At the hybrid DFT (HSE06) level, a (010)-oriented orthorhombic MnFe2Co8Ni surface [Cmm2, orthorhombic] (5.2 Å slab) shows a magnetic moment per atom of 2.2 Bohr magnetons per atom. At the DFT (PBEsol) level, the (100) surface of Na3VBr6 [C2] (10.1 Å film) shows a DOS near E_F (about ±0.2 eV) of 0.672 states/eV per atom, a spin polarization ratio near the Fermi energy of 100 % and a max. atomic spin moment m_s of 2.146 Bohr magnetons. At the DFT (PBEsol) level, Li substituting for Si in ZrNi2Si2 [I4/mmm] (1 in 10) shows a DOS near E_F (about ±0.4 eV) of 0.642 states/eV per atom. At the DFT (r2SCAN) level, substitutional gold on the gallium site in zinc gallate spinel (Au doping level: 25%) shows a ⟨d_NN⟩ (dopant site, 6-fold coordination) of 2.178 Å and a relative variation of the volume per atom of 5.988 %.